Computed values

Si40C44H60 model of a-SiC:H at 42 at% H, reaction Si-Si + H2S → Si-SH + H-Si of one molecule with one Si-Si bond, at one 2.39 Å bond picked for a low product, with the attacked Si bonded to 2 C and 2 Si, and the leaving Si to 1 H, 2 C and 1 Si at angles of 98°, 116° and 116° to the bond, with the molecule beside it, before it reacts by r²SCAN+rVV10 (remark: the glass is a bond-switching model) → atoms-in-molecules (AIM) charge on the Si undergoing attack 1.68 e, atoms-in-molecules (AIM) net charge of the leaving silicon 1.98 e, atoms-in-molecules (AIM) net charge of the molecule's sulfur 0.00 e, Bader charge of the transferred hydrogen -0.03 e